| crystal | symmetry | case | functional | remark | surface formation energy [J/m^2] |
|---|---|---|---|---|---|
| Ba₄Mo₁₄N₂₁ | No. 174 | (0001) face | r²SCAN | - | 0.96 |
| Ni₈Si | No. 139 | (411) face | r²SCAN | - | 2.34 |
| Ba16TiOsW6O40 | Cm | (20-1) surface | r²SCAN | - | 0.47 |
| Ti₃V₅Co₈Cu₃Si₈ | No. 25 | (120) face, spin-restricted | r²SCAN | may be polar | 2.64 |
| AlNbTe | No. 129 | (001) face | r²SCAN | - | 0.27 |
| ZrRuBeSi | F-43m | (100) surface | GGA-PBEsol | may be polar | 1.62 |
| Ba₂GdO₃F | No. 129 | (001) face | r²SCAN | - | 0.43 |
| Ti2BiSb3 | Fmm2 | (001) surface | r²SCAN | - | 0.86 |
| Cu₄GeS₄ | No. 14 | (111̄) face | r²SCAN | perhaps lowered by a distortion | 0.34 |
| InAlF4 | Pnma | (010) surface | r²SCAN | may be polar | 1.65 |
| SrLaCu₄ | No. 191 | (101̄3) face | r²SCAN | - | 0.88 |
| Nb2GaC MAX phase | P63/mmc | (10-10) surface | r²SCAN | - | 2.01 |
| GeAs | C2/c | (001) surface | r²SCAN | - | 0.03 |
| Si₁₅BC₁₆ | No. 8 | (001) face | r²SCAN | may be polar | 3.68 |
| MnGa4 | Im-3m | (100) surface | r²SCAN | - | 1.52 |
| Ca₂Fe₁₀O₁₇ | No. 150 | (0001) face | r2SCAN+U | may be polar | 1.12 |
| Ti2O3F2 | Cmmm | (001) surface | r²SCAN | - | 0.55 |
| ReOs₃Ir₃ | No. 176 | (213̄1) face | r²SCAN | - | 3.37 |
| Pt₈Cu₃Ag₅ | No. 166 | (0001) face | r2SCAN+rVV10 | - | 1.58 |
| YPtGe | No. 62 | (201) face | r²SCAN | - | 1.39 |
| NiSeO4 | Cmcm | (111) surface | r2SCAN+U | - | 0.67 |
| TiGe2Si9N16 | Pm | (20-3) surface | r²SCAN | may be polar | 2.18 |
| TaNiPt | No. 107 | (211) face, spin-restricted | r²SCAN | - | 2.50 |
| Cu₃BSe₃ | No. 62 | (111) face | r2SCAN+rVV10 | - | 0.49 |
| Ti₂RuIr₂Ge₂ | No. 122 | (101) face | r²SCAN | - | 2.24 |
| ScZrC | F-43m | (111) surface | r²SCAN | - | 1.81 |
| V₉Mn₈Fe₂ | No. 139 | (116) face | r²SCAN | - | 2.51 |
| Fe₄As₅Te₃ | No. 1 | (010) face | r²SCAN | - | 0.90 |
| Ta2IrPtGaGe | R3m | (0001) surface | r²SCAN | may be polar | 2.18 |
| LiBe₂BO₄ | No. 31 | (010) face | r²SCAN | - | 1.02 |
| ZrTaVIr₃Sn₂Bi | No. 8 | (100) face | r²SCAN | may be polar | 1.64 |
| Ca₇HgO₈ | No. 225 | (100) face | r²SCAN | - | 0.75 |